DFT results

## AgGeSc(10-10) in #189, 3.9 Å film
r2SCAN meta-GGA results
electronic DOS in a window of about ±0.2 eV centered on the Fermi energy: 0.819 states/eV per atom

## BiGeTe2(11-20) in #166, 4.1 Å film
BLYP results
remark: doubtful
electronic DOS in a window of about ±0.2 eV centered on the Fermi energy: 0.444 states/eV per atom

## Al3CoNi2(010) in #65, 6.1 Å film
DFT (PBE) results
electronic DOS in a window of about ±0.2 eV centered on the Fermi energy: 0.498 states/eV per atom
highest spin magnetic moment among all atomic sites: 0.000 μ_B

## NiSi2Zr(100) in #31, 7.7 Å film
DFT (PBE) results
electronic DOS in a window of about ±0.2 eV centered on the Fermi energy: 0.360 states/eV per atom

## Th3Y in #221
DFT (PBEsol) results
electronic DOS in a window of about ±0.2 eV centered on the Fermi energy: 1.450 states/eV per atom

## TaNbCN in Cm, (010) surface, 6.0 Å film
DFT (PBE) results
electronic DOS in a window of about ±0.2 eV centered on the Fermi energy: 0.666 states/eV per atom

## Cu in Fm-3m, (001) surface, 10.7 Å film
DFT (PBE) results
remark: doubtful
electronic DOS in a window of about ±0.2 eV centered on the Fermi energy: 0.268 states/eV per atom

## GaSbSe2Te in #160, two-dimensional structure, 2 layers
PBEsol+D3(BJ) results
remark: doubtful
electronic DOS in a window of about ±0.2 eV centered on the Fermi energy: 0.162 states/eV per atom